First-principles data

Cr4InAuS8 in #216, neutral gold-on-chromium antisite, 28-atom cell by SCAN => net spin magnetisation per cell 19.05 μ_B, maximum spin magnetic moment on a single atom 2.989 μ_B
ilmenite-type zinc metagermanate, substitutional copper impurity at the germanium site, 1 in 8 by r²SCAN => ΔE_sub 5.01 eV
Y4N2STeSe in #8 by GGA-PBEsol => average electron effective mass 0.57 m₀
Rb2GeBr2I2 in I4/mmm, (001) surface, 9.1 Å film by r²SCAN => ionisation energy 4.82 eV
Cd2Zn2Hg2S3Se3 in Cm by r²SCAN => mean atomic volume 25.2 A^3/atom
Pb2SnSSe2 in P-3m1, (11-20) surface, 8.5 Å film by HISS => ionisation energy 4.84 eV
CoNiSi2 in P21, (100) surface, 13.2 Å film by r²SCAN => E_vac − EF 5.04 eV
NaCdAs in Pnma, Sn substituting for As, 25% Sn by HSE => theoretical electronic gap between occupied and empty levels 0.000 eV
GaInAl2Cu4O8 in #12 by r2SCAN+D3(BJ) (remark: doubtful: it includes the strain energy of another functional's geometry) => formation energy referenced to the P2/m phases of Cu2AlGaO4 and Cu2AlInO4 15.63 meV atom⁻¹
PdHf2Si2 in #71 by GGA-PBEsol => density of states within about 0.4 eV of the Fermi energy 0.531 states/eV per atom
Ti2Hf3S10 in #12, isolated sheet, 1 layer by PET-MAD-S 1.6+D3(BJ) (machine-learned potential) => heat of formation -1.68 eV per atom
In3FeSc4 in #123 by r²SCAN => unit-cell edge length a 3.251 Å, c 15.85 Å, ρ_calc 5.751 g cm⁻³, nearest-neighbor distance averaged over all atoms 2.991 Å, mean separation ⟨d⟩ between indium and its 14 closest neighbors 3.298 Å